Computed values

Experimentally, Sr2NiWO6 (I4/m) has a Néel temperature of 54 K (bulk form). Experimentally, Sr2NiWO6 (double perovskite, I4/m) has a Curie-Weiss temperature of -175 K. We ran r2SCAN+U on Sr2NiWO6 (C2/m) and found that its antiferromagnetic ordering temperature is 36 K, its mean-field ordering temperature is 48 K, its paramagnetic Curie temperature θ_p is -52 K, its magnon bandwidth W is 13 meV and its largest spin-wave velocity is 9.1 km s⁻¹.